Computed values

formula & system & functional & remark & solution energy (taking up bixbyite In2O3 and giving off monoclinic HfO2) [eV per In] \\
\hline
a free-standing (-111) film of 6 cation layers cut from monoclinic (P21/c) HfO2 & bare, doped with 2 In for Hf and 1 O vacancy per 44 Å² cell, dopants in the second cation layer & one-shot HSE06 on r2SCAN+rVV10 orbitals and geometries & not checked against measurements & 0.972 \\